First-principles data

With BEEF-vdW, we obtain for a neutral rubidium vacancy defect in RbCd<sub>4</sub>P<sub>2</sub>As (space group #166) (32-atom cell, from the pure elements) (remark: doubtful: it includes the strain energy of another functional's geometry) a formation energy E<sub>f</sub> of 1.91 eV.
Calculations on a neutral nitrogen vacancy defect (next to 3 Hf and 3 Sc) in Sc<sub>4</sub>HfN<sub>4</sub> (space group #166) (36-atom cell, from the pure elements) with DFT (r2SCAN) (remark: doubtful) yield a formation energy E<sub>f</sub> of 4.41 eV.
With DFT-PBEsol, we obtain for AuCu<sub>5</sub>AgIn<sub>2</sub> (space group #8) a v<sub>L</sub> (polycrystal) of 4.033 km s⁻¹, a transverse elastic wave velocity in the polycrystal of 1.724 km s⁻¹ and a Debye temperature Θ<sub>D</sub> from the average sound velocity of 237.1 K.
With DFT-PBEsol, we obtain for MgRuRhSi (space group F-43m) a bulk modulus B<sub>0</sub> of 208 GPa.
Calculations on a substitutional silicon impurity at the phosphorus site in CoPSe (space group #14) (1 in 8) with DFT (r2SCAN) yield a calculated ε(lowest unoccupied) − ε(highest occupied) of 0.000 eV.
With WC, we obtain for neutral zirconium on the ruthenium site in ZrRuAu<sub>2</sub> (space group #123) (32-atom cell, from the pure elements) (remark: doubtful: it includes the strain energy of another functional's geometry) a formation energy E<sub>f</sub> of 0.53 eV.
With rev-vdW-DF2, we obtain for a thin film exposing the (110) face of TiNb (about 10 Å thick, with Ta for the outermost Nb) a WF of 5.00 eV.
With hybrid DFT (HSE06), we obtain for FeSi2 (space group Cmce) a calculated largest gap near E<sub>F</sub> of 1.591 eV and a calculated ε(lowest unoccupied) − ε(highest occupied) of 1.591 eV. Measurements on it find a band gap of 0.86 eV (β, quasidirect).